crystal  space group  case  theory  remark  E_surf [J m⁻²]
(0001)-oriented NbNi3 surface  P63/mmc  slab thickness = 4.3 Å  r2SCAN  -  2.23
Mg3IrAu2  P4/mmm  (110) surface, 13.4 Å film  HSE06  doubtful: it includes the strain energy of another functional's geometry  1.26
(110)-oriented WPt5Cu4 surface  P4/mmm  slab thickness = 7.8 Å  HSE06  doubtful: it includes the strain energy of another functional's geometry  2.07
(100)-oriented HfPdGa2 surface  Pnma  slab thickness = 16.3 Å  SCAN+rVV10  doubtful: it includes the strain energy of another functional's geometry  2.16